Computed values

Task: estimate the r²SCAN result for Al₃PtMg₃Si₂ (P6̄2m).
Answer: permittivity at 633 nm (ε1) 13 and permittivity at 633 nm (ε2) 34

Q: What does r2SCAN+rVV10 give for CsCl-type CsBr (Pm3̄m)?
A: The computed least direct gap is 5.29 eV.
Measurements on it find a band gap of 7.3 eV (CsCl type, mostly low-temperature values).

Q: What does r²SCAN give for MnSrBaSe₃ (Pnma)?
A: The mean spins with what they induce (Mn) is 4.92 μB.

Task: estimate the r²SCAN result for Cd₄AuPdLi₂ (P4/mmm).
Answer: states at the Fermi level 0.28 per eV per atom